Calculated properties

Q: What does ωB97M-V/SMD//B3LYP-D4 with no outer waters give for the monocation [Ca(H2PO4)(H2O)7]⁺ in water solution (dodecahedral, singlet, ligand bound by 1 phosphoryl O, protonated at phosphoryl O ×2; ligand, in any protonation state: phosphate)?
A: The Wiberg bond order from Ca to the ligand's phosphoryl O is 0.06, the minimum Ca–water Wiberg bond order is 0.04 and the Ca–H₂O Wiberg bond order (highest value) is 0.06.